Computed values

| formula | system | theory | remark | result |
|---|---|---|---|---|
| gas-phase reaction Ga(nacnac)3 → Ga(nacnac)2 + nacnac | nacnac: N,N'-dimethyl-2,4-pentanediiminato | a collision-limit estimate on ωB97M(2)//PBE0-D3(BJ) | not checked against measurements; the program warned about an electronic state | log10(k∞,max/s⁻¹) at 200 °C -13.3; log10(k∞,max/s⁻¹) at 300 °C -6.9; log10(k∞,max/s⁻¹) at 400 °C -2.5 |
| O interstitial in amorphous In-Ga-Zn-O (In:Ga:Zn = 1:4:1) | peroxide configuration when the defect charge is 0, one O coordinated by two Ga (1.92, 1.95 Å), the other by Ga (2.03 Å) and Zn (2.06 Å) | HSE06 | a learned potential made the glass; not checked against measurements, and a related check on crystals missed; a single hole may be bound too weakly; one site in one model | (0/-) level's depth below the conduction band minimum 0.67 eV; (-/2-) level's depth below the conduction band minimum 1.27 eV; (0/-) level relative to the valence band maximum 2.35 eV; (-/2-) level relative to the valence band maximum 1.75 eV |
| the reaction SiFI3* → SiI3* + F* on Si-terminated PtSi(011) (axes b < a < c) | - | rev-vdW-DF2 | not checked against measurements; a pose with a barely broken bond is lower | reaction energy at infinite separation of the adsorbed species -1.49 eV |
| SiOCH model surface of methylated a-SiO2 (2.8 Si-CH3/nm², 1.4 OH/nm²) | reaction [C4H9O3P]H* + Ru(EtCp)(dmpd) → [C4H9O3P]Ru(EtCp)* + Hdmpd (Ru(EtCp)(dmpd) = (2,4-dimethylpentadienyl)(ethylcyclopentadienyl)ruthenium) at a full inhibitor layer of butylphosphonic acid (bound by BuPO3H2 + OH* → PC4H10O3* + H2O; 0.7 per nm²), lateral cell area 1.45 nm², under 10 Pa of gas | transition-state theory on HSE06-D3(BJ)//r2SCAN+rVV10 | not checked against measurements; one patch of a glass that a learned potential made; the slab may have a lower form; with estimated vibrations | kB T² d ln k_des/dT for the gaseous product at 250 °C 0.71 eV; log10[k_des(product) (s⁻¹)] at 250 °C 12.9 |
| CHOH* → COH* + H* on the Mo/N-terminated β-Mo2N(001) surface | - | rev-vdW-DF2 | this method missed its lab check; the program warned about an electronic state; only an estimate, as no saddle converged | forward activation barrier from the adsorbed reactant 0.29 eV |
| wurtzite AlN with 4.17% Mg and 4.17% Ge on the cation sublattice | zero stress, one Al44Mg2Ge2N48 special quasirandom structure (SQS) | r²SCAN | - | open-circuit longitudinal sound velocity along the c axis 10.88 km/s |
| β-Si3N4(0001) with 6.0 OH and 6.0 NH per nm² | reaction Mo(CO)6 → Mo(CO)5* + CO, 1.50 nm² cell | rev-vdW-DF2//r2SCAN+rVV10 | not checked against measurements; the slab has a lower form | reaction energy before product desorption, relative to the separated reactants 0.65 eV; reaction energy from the separated reactants to the separated products 0.70 eV; product desorption energy 0.06 eV |
| gas-phase ion-pair dissociation e⁻ + MnH(CO)3 → Mn(CO)3⁺ + H⁻ + e⁻ | - | B2GP-PLYP-D3(BJ)//ωB97X-D3(BJ) | not checked against measurements; a ground state's spin is unsure; spin-contaminated | thermochemical threshold at 0 K 8.62 eV |
| Si(110), with one H on each top Si atom | recoil ejection of SiH from the surface, kick 50° from the outward normal at a random open azimuth to the group SiH as a whole, which has 3 Si-Si bonds to the surface and whose Si lies 1.22 Å below the highest atom, 1.25 nm² cell at 0 K, one trajectory after a recoil of 12.64 eV | r2SCAN molecular dynamics | - | change in SiH height from 0 to 91.21 fs 3.51 Å; change in SiH height from 0 to 120.83 fs 4.01 Å; change in SiH height from 0 to 155.54 fs 4.50 Å |
| SiCl2I2* → SiCl2I* + I* on the Si-terminated CoSi2(111) surface | - | RPBE//rev-vdW-DF2 | the reactant is unbound in this method, so this means little | forward activation barrier from the adsorbed reactant 0.57 eV |
| freestanding ZrO2 membrane with (001) faces and 7 cation layers, derived from the tetragonal P42/nmc polymorph | Miller indices referred to a 3.6 × 3.6 × 5.2 Å cell, clean surface | HSE06 on r2SCAN+rVV10 geometries | not checked against measurements | surface energy per unit area (mean of both faces) 1.27 J m-2; energy measured from that of the bulk P21/c monoclinic structure 388.3 meV per cation; relative energy of the parent bulk polymorph, referenced to bulk monoclinic P21/c 95.3 meV per cation; absolute value of the vacuum-level discontinuity across the film 0.01 eV |
| the gas-phase dissociation Ru(CO)4(NH3)⁺ → Ru(CO)4⁺ + NH3 | - | ωB97M-V//ωB97X-D3(BJ) | not checked against measurements; far from the other functionals | 0 K dissociation energy 1.38 eV |
| a-InGaZnO4 obtained at a quenching rate of 3 K ps⁻¹ | Zn atom (neighbours O at 1.96, 2.00, 2.06 and 2.22 Å; H at 1.74 Å; nearest metal In at 2.86 Å; 1.74 Å from the defect) at an O vacancy holding one H (charge -1; as H on metal; the missing O was bonded to 2 Ga and 1 Zn; nearest metals Zn at 1.4 Å, Ga at 1.4 Å, Ga at 2.0 Å, Zn at 3.4 Å and Zn at 3.7 Å) | LAK ΔSCF on r2SCAN geometries | not checked against measurements; a learned potential made the glass; it may ionize in a larger cell; metals trap two of the electrons, and in HSE06 such forms are almost never as stable as charge +1; without the cell's charged background, about 0.2 eV higher per unit of positive charge | zinc 2p core-level binding energy minus its mean value in the film without defects -0.43 eV |
| bare Ir(111) | reaction Me* → CH2* + H* (ligand's decomposition on a metal; following CH4 → Me* + H), 1.02 nm² cell | transition-state theory on r2SCAN+rVV10 | - | log₁₀ of the first-order rate constant for barrier crossing at 100 °C, in s⁻¹ 9.4; log₁₀ of the first-order rate constant for barrier crossing at 200 °C, in s⁻¹ 9.9; log₁₀ of the first-order rate constant for barrier crossing at 300 °C, in s⁻¹ 10.3; log₁₀ of the first-order rate constant for barrier crossing at 400 °C, in s⁻¹ 10.5 |
| CCHCHCCHCHCH2CO* + O* → CCHCHCCHCHCHCO* + OH* step on the (211) surface of Rh | - | optB88-vdW//rev-vdW-DF2 | not checked against measurements | reaction energy at infinite separation of the adsorbed species -0.13 eV |
| amorphous Si44O66 (SiOₓ, x = 1.5) | reaction Si-Si + H2O → Si-OH + H-Si of one molecule with one Si-Si bond, one typical site, d(Si–Si) = 2.33 Å, attacked Si bound to 3 O + 1 Si, leaving Si to 1 O + 3 Si, ∠(attacked–leaving–neighbor) = 104°, 108°, 114° | PBE0-D3(BJ) on r2SCAN+rVV10 geometries | barely checked against measurements; the glass is a bond-switching model; other bonds change too; probably about 0.2 eV too low, to judge by coupled cluster on molecules; the highest of 2 saddles | energy of the activated complex relative to the free gas and the bare glass 2.22 eV; E_act with respect to the molecule's most favorable state next to the bond 2.57 eV |